[PET-MAD-S 1.6 (machine-learned potential)] cubic CuSe4Ta4Te4 (F-43m), neutral Se vacancy, 52-atom cell, from the pure elements: formation enthalpy = 3.71 eV
[DFT (PBEsol)] Sr6Sn2O (P21/c), neutral O vacancy, 36-atom cell, from the pure elements (remark: doubtful): formation enthalpy = 6.09 eV
[SevenNet-l3i5 (machine-learned potential)] tetragonal BiCu3S4 (I-42m), neutral Bi vacancy, 32-atom cell, from the pure elements: formation enthalpy = 2.54 eV
[MACE-MPA-0 (machine-learned potential)] CaPd2O4 (I41/a), neutral Ca vacancy, 28-atom cell, from the pure elements: formation enthalpy = 8.45 eV
[r2SCAN meta-GGA] tetragonal Si2VZr2 (P4/mbm), neutral vanadium on the Si site, 30-atom cell, from the pure elements: formation enthalpy = 3.52 eV
[r2SCAN+rVV10] trigonal SSe3TaW (P-3m1), neutral Cu at an interstitial site, 36-atom cell, from the pure elements: formation enthalpy = 0.69 eV
[r2SCAN meta-GGA] monoclinic AlK3O3 (C2/m), neutral Al vacancy, 28-atom cell, from the pure elements: formation enthalpy = 11.08 eV
[HSE06 hybrid DFT] tetragonal Ir5P2Sc2 (P4/mmm), neutral Ir self-interstitial, 36-atom cell, from the pure elements (remark: doubtful: it includes the strain energy of another functional's geometry): formation enthalpy = 4.01 eV
[r2SCAN meta-GGA] monoclinic CsIn2O2Rb (Cm), neutral In vacancy (site 2 of 2), 36-atom cell, from the pure elements: formation enthalpy = 1.57 eV
[HSE06 hybrid DFT] In3Al4P4Sb3 (R3m), neutral Al interstitial, 42-atom cell, from the pure elements (remark: doubtful: it includes the strain energy of another functional's geometry): formation enthalpy = 1.84 eV
[r2SCAN+D3(BJ)+SOC] tetragonal BGa2Ru2Y (P4/mmm), neutral Ru on the Ga site, 24-atom cell, from the pure elements: formation enthalpy = 2.39 eV
[r2SCAN meta-GGA] Mn2V2O7 (P-1), neutral O vacancy (4-fold site), 66-atom cell, from the pure elements: formation enthalpy = 4.27 eV
[DFT (PBEsol)] hexagonal OSrTeZn (P63mc), neutral Sr vacancy, 32-atom cell, from the pure elements: formation enthalpy = 6.76 eV
[DFT-LDA] cubic MoRhZr2 (Fm-3m), neutral Mo on the Zr site, 32-atom cell, from the pure elements (remark: doubtful: it includes the strain energy of another functional's geometry): formation enthalpy = 0.96 eV
[r2SCAN meta-GGA] orthorhombic Pb7S5SeTe (Imm2), neutral Se self-interstitial, 28-atom cell, from the pure elements (remark: doubtful: the cell may not be fully relaxed): formation enthalpy = 1.24 eV
[r2SCAN meta-GGA] tetragonal Mg3Rh4W (I4/mmm), neutral W on the Rh site, 32-atom cell, from the pure elements: formation enthalpy = 3.00 eV
[DFT (PBEsol)] hexagonal InN3Sc4 (P63/mmc), neutral N vacancy (site 2 of 2), 48-atom cell, from the pure elements: formation enthalpy = 4.60 eV
[MS0] trigonal HfSSe3Ta (P3m1), neutral Ta self-interstitial, 24-atom cell, from the pure elements (remark: doubtful: it includes the strain energy of another functional's geometry): formation enthalpy = 0.39 eV
[PET-OMat-S (machine-learned potential)] monoclinic GeSe8Si2Sn (C2), neutral Se vacancy (site 3 of 4), 48-atom cell, from the pure elements: formation enthalpy = 1.38 eV
[TM] BaSi2-type strontium digermanide, neutral Ge vacancy (site 2 of 3), 24-atom cell, Ge-rich (remark: doubtful: it includes the strain energy of another functional's geometry): formation enthalpy = 1.54 eV
[BEEF-vdW] monoclinic S7SeSn3Zr (Pm), neutral S vacancy (site 6 of 7), 36-atom cell, from the pure elements (remark: doubtful: it includes the strain energy of another functional's geometry): formation enthalpy = 1.37 eV
[HSE06 hybrid DFT] monoclinic NNi3Pd (Cm), neutral Ni vacancy (site 2 of 4), 30-atom cell, from the pure elements (remark: doubtful: it includes the strain energy of another functional's geometry): formation enthalpy = 1.75 eV
[r2SCAN meta-GGA] tetragonal FeGeSc (P4/nmm), neutral Sc on the Ge site, 24-atom cell, from the pure elements: formation enthalpy = 3.41 eV
[HSE06 hybrid DFT] Pt5PdGe2Si (Cm), neutral Pt-on-Ge antisite, 27-atom cell, from the pure elements (remark: doubtful: it includes the strain energy of another functional's geometry): formation enthalpy = 2.45 eV